Computed values

reaction Ru(C2H5)Cp(CO)2(g) + CH3OH(g) → Ru(s) + 7/2 C2H4(g) + 3 CO(g)
functional: optB88-vdW//rev-vdW-DF2
remark: this method missed its lab check, putting depositions too far uphill
electronic energy of reaction: 3.90 eV
thermodynamic driving force as ΔG of reaction at 200 °C, each gas at 1 bar: 0.20 eV
thermodynamic driving force as ΔG of reaction at 300 °C, each gas at 1 bar: -0.49 eV
thermodynamic driving force as ΔG of reaction at 400 °C, each gas at 1 bar: -1.17 eV

heterogeneous reaction IrF$_6$(gas) + 3 H$_2$(gas) → Ir(solid) + 6 HF(gas)
functional: optB88-vdW//rev-vdW-DF2
remark: this method missed its lab check, putting depositions too far uphill
electronic energy of reaction: -5.59 eV
thermodynamic driving force as ΔG of reaction at 200 °C, each gas at 1 bar: -6.80 eV
thermodynamic driving force as ΔG of reaction at 300 °C, each gas at 1 bar: -7.13 eV
thermodynamic driving force as ΔG of reaction at 400 °C, each gas at 1 bar: -7.45 eV

reaction Rh(CH2CHCH2)3(g) + 3/4 CH3OH(g) → Rh(s) + 3 CH3CHCH2(g) + 3/4 CO(g)
functional: optB88-vdW//rev-vdW-DF2
remark: this method missed its lab check, putting depositions too far uphill
electronic energy of reaction: -0.85 eV
thermodynamic driving force as ΔG of reaction at 200 °C, each gas at 1 bar: -2.71 eV
thermodynamic driving force as ΔG of reaction at 300 °C, each gas at 1 bar: -3.08 eV
thermodynamic driving force as ΔG of reaction at 400 °C, each gas at 1 bar: -3.43 eV

the reaction Ni(CH2CHCH2)2(g) + Si2H6(g) → NiSi2(s) + 3 C2H2(g) + 5 H2(g)
functional: rev-vdW-DF2
remark: this method missed its lab check, putting depositions too far uphill
electronic energy of reaction: 4.65 eV
thermodynamic driving force as ΔG of reaction at 200 °C, each gas at 1 bar: 0.32 eV
thermodynamic driving force as ΔG of reaction at 300 °C, each gas at 1 bar: -0.44 eV
thermodynamic driving force as ΔG of reaction at 400 °C, each gas at 1 bar: -1.21 eV

reaction MoCl4(g) + CH3OH(g) → Mo(s) + CO(g) + 4 HCl(g)
functional: optB88-vdW//rev-vdW-DF2
remark: this method missed its lab check, putting depositions too far uphill
electronic energy of reaction: 2.28 eV
thermodynamic driving force as ΔG of reaction at 200 °C, each gas at 1 bar: 0.09 eV
thermodynamic driving force as ΔG of reaction at 300 °C, each gas at 1 bar: -0.28 eV
thermodynamic driving force as ΔG of reaction at 400 °C, each gas at 1 bar: -0.66 eV

net ALD reaction WBr₅(g) + 9/2 SiH₃CH₃(g) → WSi₂(s) + 9/2 CH₃(g) + 27/4 H₂(g) + 5/2 SiBr₂(g)
functional: rev-vdW-DF2
remark: this method missed its lab check, putting depositions too far uphill
electronic energy of reaction: 8.98 eV
thermodynamic driving force as ΔG of reaction at 200 °C, each gas at 1 bar: 3.07 eV
thermodynamic driving force as ΔG of reaction at 300 °C, each gas at 1 bar: 2.02 eV
thermodynamic driving force as ΔG of reaction at 400 °C, each gas at 1 bar: 0.95 eV

the reaction Mo(CO)6(g) + 2 SiH4(g) → MoSi2(s) + 6 CO(g) + 4 H2(g)
functional: rev-vdW-DF2
remark: this method missed its lab check, putting depositions too far uphill
electronic energy of reaction: 3.27 eV
thermodynamic driving force as ΔG of reaction at 200 °C, each gas at 1 bar: -1.48 eV
thermodynamic driving force as ΔG of reaction at 300 °C, each gas at 1 bar: -2.38 eV
thermodynamic driving force as ΔG of reaction at 400 °C, each gas at 1 bar: -3.27 eV

the reaction 5 TaCl5(g) + 25/3 NH3(g) → Ta5N6(s) + 7/6 N2(g) + 25 HCl(g)
functional: optB88-vdW//rev-vdW-DF2
remark: this method missed its lab check, putting depositions too far uphill
electronic energy of reaction: 13.73 eV
thermodynamic driving force as ΔG of reaction at 200 °C, each gas at 1 bar: 3.98 eV
thermodynamic driving force as ΔG of reaction at 300 °C, each gas at 1 bar: 2.46 eV
thermodynamic driving force as ΔG of reaction at 400 °C, each gas at 1 bar: 0.93 eV

reaction Ti(N(CH3)2)2Cl2(g) + 3 Al(CH3)3(g) → Al3Ti(s) + 2 CH3NCH2(g) + 9/2 C2H6(g) + 2 HCl(g)
functional: r²SCAN+rVV10//rev-vdW-DF2
remark: this method missed its lab check, putting depositions too far uphill
electronic energy of reaction: 1.98 eV
thermodynamic driving force as ΔG of reaction at 200 °C, each gas at 1 bar: 0.20 eV
thermodynamic driving force as ΔG of reaction at 300 °C, each gas at 1 bar: -0.17 eV
thermodynamic driving force as ΔG of reaction at 400 °C, each gas at 1 bar: -0.52 eV

net ALD reaction TiI₄(g) + 8 SiH₃Cl(g) → TiSi₂(s) + 12 H₂(g) + 2 SiI₂(g) + 4 SiCl₂(g)
functional: rev-vdW-DF2
remark: this method missed its lab check, putting depositions too far uphill
electronic energy of reaction: 7.48 eV
thermodynamic driving force as ΔG of reaction at 200 °C, each gas at 1 bar: 1.59 eV
thermodynamic driving force as ΔG of reaction at 300 °C, each gas at 1 bar: 0.51 eV
thermodynamic driving force as ΔG of reaction at 400 °C, each gas at 1 bar: -0.60 eV

reaction IrCp(CO)2(g) + Al(CH3)3(g) + H2(g) → IrAl(s) + CpH(g) + 1/3 C2H2(g) + 2 CO(g) + 7/3 CH4(g)
functional: RPBE//rev-vdW-DF2
remark: this method missed its lab check, putting depositions too far uphill
electronic energy of reaction: -1.19 eV
thermodynamic driving force as ΔG of reaction at 200 °C, each gas at 1 bar: -2.63 eV
thermodynamic driving force as ΔG of reaction at 300 °C, each gas at 1 bar: -2.93 eV
thermodynamic driving force as ΔG of reaction at 400 °C, each gas at 1 bar: -3.22 eV

the reaction Cu(hfac)(vtms)(g) + 3/2 [Al(N(CH3)2)3]2(g) + 7/2 H2(g) → CuAl2(s) + Al(N(CH3)2)2(hfac)(g) + vtms(g) + 7 HN(CH3)2(g), hfac: hexafluoroacetylacetonate, vtms: vinyltrimethylsilane, SiC5H12
functional: RPBE//rev-vdW-DF2
remark: this method missed its lab check, putting depositions too far uphill
electronic energy of reaction: -0.59 eV
thermodynamic driving force as ΔG of reaction at 200 °C, each gas at 1 bar: -3.35 eV
thermodynamic driving force as ΔG of reaction at 300 °C, each gas at 1 bar: -4.01 eV
thermodynamic driving force as ΔG of reaction at 400 °C, each gas at 1 bar: -4.66 eV